Simulation summary

PBE gives the Ta_Pt defect in a sheet of PtTe₂ (1 in every 12 substituted) a total spin moment per cell of 0.999 Bohr magnetons and a maximum local spin moment of 0.385 Bohr magnetons.

PBE gives the Naᵢ⁰ defect in KNa₄Cl₅ (C2/m) (supercell size: 30 atoms) (remark: doubtful: it relaxed to a cell whose proportions differ from the given one's by over 8%) a total spin moment per cell of 0.556 Bohr magnetons and a maximum local spin moment of 0.017 Bohr magnetons.